First-principles data

ScIn3O6 (Pc)
functional: HSE06
computed band-gap energy: 3.4 eV

GeSn (P6_3mc)
functional: PET-MAD-S 1.6 (machine-learned potential)
incompressibility: 51 GPa